Q: What does HSE06 on r²SCAN geometries give for an O atom (bonded to 2 In and 1 Ga; 2.53 Å from the defect) at an O vacancy (charge +2; the missing O was bonded to 2 In and 2 Zn; nearest metals In at 2.4 Å, Zn at 2.4 Å, Zn at 2.5 Å, In at 2.7 Å and Ga at 3.4 Å) in amorphous InGaZnO4 with a low mass density of 5.24 g cm⁻³ (remark: such values missed their lab check; a learned potential made the glass)?
A: The C_Q(¹⁷O) is 4.64 MHz.